DFT results

r²SCAN run on glassy InGaZnO4, Zn atom (bonded to 4 O; to 5 O without the defect; 3.92 Å from the defect) at an O vacancy (charge 0; the missing O was bonded to 2 In, 1 Ga and 1 Zn; nearest metals In at 1.9 Å, Zn at 2.0 Å, Ga at 2.0 Å, In at 2.1 Å and Zn at 3.3 Å) (remark: not checked against measurements; a learned potential made the glass; with the core hole its sign may differ) finished: Zn 1s binding energy shift without final-state effects, relative to the Zn average in the defect-free film = 0.21 eV, initial-state ΔBE(Zn 1s) vs. the same atom without the defect = 0.44 eV